Calculated properties

Crystal  Case  Method  Remark  Result
unsupported 6-cation-layer ZrO2 (001) slab cleaved from the centrosymmetric orthorhombic Pbcn phase  indexed on a 5.0 × 5.6 × 5.2 Å cell, with 2 H2O taken up on each face per 28 Å² cell  one-shot HSE06 on r2SCAN+rVV10 orbitals and geometries  the same calculation in r2SCAN+rVV10 missed its lab check; the Pbcn crystal isn't quite a minimum; it may have no barrier to the lower form; rough, as the bare film leaves this phase; only metastable  energy of adsorption on the initially bare film, per H2O (negative when energetically favoured) -1.454 eV
InGaZnO4 in a low-density amorphous state at 4.75 g/cm³  O atom (neighbours Ga at 1.83 Å (which has 4 O), Zn at 1.94 Å (4 O), In at 2.06 Å (4 O); 2.85 Å from the defect) at an O vacancy (charge +1; the missing O was bonded to 1 In, 1 Ga and 1 Zn; nearest metals In at 1.7 Å, Zn at 1.9 Å, Ga at 2.7 Å, Zn at 2.9 Å and Zn at 3.6 Å)  HSE06 on r2SCAN geometries  a learned potential made the glass; this form is never the stable one in HSE06  s contribution to the local spin moment in the PAW sphere 0.006 electrons; p-projected spin density integrated over the atomic PAW sphere 0.039 electrons
scandium replacing aluminum paired with a vacancy of nitrogen at the 180-degree domain wall on (11-20) in wurtzite AlN  the armchair inversion boundary, charge +1, defect at (0.333, 0.667, 0) and (-0.333, 0.333, 0) of the non-polar parent's cell, one defect per 107 Å² of wall, wall moving held flat  LDA on r2SCAN+rVV10 geometries  not checked against measurements; uncorrected for its images' field, which can attract the wall  Ea for domain-wall motion past the defect (overall, easy direction) 2.254 eV; overall energy barrier for the domain wall to pass the defect, harder direction 2.295 eV
clean Si-Co-Si trilayer-terminated CoSi2(111)  Al atom (bonded to 3 C, and to Si and Co of the surface) of intact adsorbed AlMe3, coverage 0.91 per nm²  r2SCAN+rVV10  at best metastable, as a reacted form is lower  smallest bond length d(Al–C) 1.95 Å; largest bonded Al–C distance 2.21 Å; length of the Al-Si bond to the substrate 2.54 Å; length of the Al-Co bond to the substrate 2.67 Å; height z (z = 0 at the top heavy atom of the adsorbate-free surface) 2.2 Å